At the HSE06 level, interstitial H near the interface of amorphous HfO2 on amorphous InGaZnO4 (1.8 Å into the amorphous HfO2 from interface 1, bonded to 1 O at charge +1, bonded to 1 In + 1 Zn at charge -1) (remark: one site in one model) shows a total spin magnetisation in charge state +1 of 0.00 μB, a shortest bond length of the H atom, to O, charge state +1 of 0.966 Å and an atomic charge of H in the intrinsic atomic orbital basis, charge state +1 of 0.40 e. At the transition-state theory on rev-vdW-DF2//r²SCAN+rVV10 level, the ligand transfer F* + AlCl(CH3)2 → CH3* + AlFCl(CH3), which hands CH3 to a top Zr atom (originally bonded to 5 F and 3 O) on ZrO₂(-111) (monoclinic, fluorinated surface, 18.0 F/nm²) (1.33 nm² surface cell) (remark: r2SCAN+rVV10 missed its lab check on barriers; a higher saddle may lie on the way; a lower path may exist; the barrier may be largely the molecule's release from another site; the products lie above the transition state; the starting site has a lower form; the surface is metastable, as it has a lower form) shows a log10 of the rate per vacant site in s⁻¹ for barrier crossing from the gas phase, 1 Torr and 250 °C of -2.8, a log10 of the rate per vacant site in s⁻¹ for barrier crossing from the gas phase, 1 Torr and 350 °C of -2.5, a log10 k_ads→TS (s⁻¹) at 150 °C, adsorbed state as reactant of -3.3, a log10 k_ads→TS (s⁻¹) at 250 °C, adsorbed state as reactant of -0.4 and a log10 k_ads→TS (s⁻¹) at 350 °C, adsorbed state as reactant of 1.6. According to B2GP-PLYP-D3(BJ)//ωB97X-D3(BJ), the gas-phase ion-pair formation e⁻ + MoCl(PMe3) → MoCl⁻ + PMe3⁺ + e⁻ (remark: not checked against measurements; a ground state's spin is unsure) has a thermodynamic threshold (T = 0 K) of 8.39 eV. According to HSE06, an O vacancy near the interface of SiO2 on Si0.75Ge0.25(001) strained to Si (2.7 Å into the amorphous SiO2 from interface 1, at a site bonded to 2 Si) (remark: one site in one model; one charge is only metastable; not converged with the cell's size; this method missed its lab check) has a trap energy ET − EV for the +2/0 transition, with respect to the a-SiO₂ valence band of 2.13 eV and a thermodynamic transition level (+2/0), energy below the conduction band minimum of amorphous SiO₂ of 5.34 eV. According to binary-encounter-Bethe (BEB) theory on Hartree-Fock orbitals with an ωB97M-V threshold, gaseous ReCl4 (name: rhenium tetrachloride) (remark: not checked against measurements; Hartree-Fock's electronic state may differ from DFT's) has a total cross section for ionization by electron impact at 10 eV of 0.0778 Å², a total cross section for ionization by electron impact at 12 eV of 0.252 Å², a total cross section for ionization by electron impact at 15 eV of 1.44 Å², a total cross section for ionization by electron impact at 20 eV of 5.26 Å², a total cross section for ionization by electron impact at 30 eV of 10.5 Å² and a total cross section for ionization by electron impact at 50 eV of 14.9 Å². At the HSE06 at r²SCAN's lattice level, the Li_Ga–Hᵢ complex in β-gallia (q = +1, 4-coordinate Ga site, point group Cs) (remark: further local modes may be missing) shows a bond length r(H–O) in the defect centre of 0.966 Å and a d(H···O) from the defect H to the closest acceptor it faces of 2.291 Å. At the r²SCAN+rVV10 level, GaMe3 adsorbed on a free monolayer of h-BN (associative (non-dissociative) adsorption at 0.74 nm⁻²) shows a Bader charge on the adsorbate (net, positive for electron loss) of -0.02 e and a vacuum energy level shift on adsorption of 0.13 eV. According to ωB97M-V//ωB97X-D3(BJ), gaseous GaMe(PH3) (name: methyl(phosphine)gallium) has an energy change on structural relaxation of the cation after vertical ionization of -0.46 eV.